* NaSr2CBr (P4mm), -0.75% uniaxial strain along [100]: PBE c-axis length 5.123 Å, calculated density 3.138 g/cm^3, mean nearest-neighbor separation 2.729 Å, shortest Br nearest-neighbour distance 3.218 Å, longest Br–neighbour distance in the first coordination sphere 3.257 Å, mean transverse normal strain 0.291 %
* FeS₄Sb₂ (Pnma, orthorhombic): B3LYP (remark: doubtful) calculated energy gap 1.6 eV
* Ge₁₃Pb₃ (P3m1, trigonal), sheared by +1.5% between the [1-100] and [0001] axes: LAK calculated energy gap 0.0 eV
* ReSe₆SnZr (P3m1, trigonal): PBE total magnetic moment per atom 0.1 μB per atom
* O₁₃Pb₄Sb₂Sn₂ (Imm2, orthorhombic): PBE V/N 15 Å3/atom
* La₂NP (R-3m, rhombohedral), biaxial ε∥ = -4.5%, (0001) plane: PBE N(E) within ~0.2 eV of EF 0.231 states/eV per atom, Fermi velocity averaged over the Fermi surface 3.481 10⁵ m/s, strain energy 49.21 meV per atom, mean in-plane stress (negative in compression) -7.745 GPa
* SnCdSSe (Pm), -1.5% biaxial strain in the (001) plane: rev-vdW-DF2 N(E) within ~0.2 eV of EF 0.116 states/eV per atom, strain energy 2.699 meV per atom, mean in-plane stress (negative in compression) -1.260 GPa
* Al₁₂MoTaTi₂ (P4/mmm, tetragonal): PET-OMat-S (machine-learned potential) C44 90.41 GPa, Poisson's ratio (Voigt–Reuss–Hill average) 0.212, longitudinal acoustic velocity (polycrystalline average) 6.978 km/s, polycrystalline shear wave velocity 4.217 km/s, Debye temperature (elastic) 554.9 K
* fluorite-type PtGa2 (Fm-3m): PBEsol N(E) within ~0.2 eV of EF 0.393 states/eV per atom, Fermi velocity averaged over the Fermi surface 10.34 10⁵ m/s, shear modulus (VRH average) 26.57 GPa, aggregate Young's modulus Y (VRH) 74.63 GPa, C11 150.6 GPa, C12 119.5 GPa
* Cd₃Mg₃S₅Se (P3m1, trigonal): SevenNet-l3i5 (machine-learned potential) lowest zone-center optical phonon frequency (negative if imaginary) 28.22 cm-1
* BaLaNi₂S₆ (Fm-3m, cubic): PET-OMat-S (machine-learned potential) ΔHf -0.9 eV/atom
* MoS₂, ultrathin sheet, under an in-plane biaxial strain of +1.2%: HSE06@PBE ionisation energy 6.0 eV
* CdMg₂O₄Sn (Pm, monoclinic), at 4 GPa: PBEsol+D3 (remark: doubtful: the cells may differ in a second way, such as a distortion that only some of them made, so their differences needn't come from the stated change) calculated energy gap 1.1 eV
* Ba₂FeHgS₄ (P4/mmm, tetragonal), biaxial ε∥ = +0.5%, (110) plane: PBE density of states at the Fermi energy 0.312 states/eV per atom, spin polarization near the Fermi level -79.04 %, max. atomic spin moment ms 2.984 μB
* Cd₇Pb (P4/mmm, tetragonal): PBEsol V/N 22 Å3/atom
* BiCl₄Na, ultrathin sheet: r2SCAN electron affinity (EA) 4.6 eV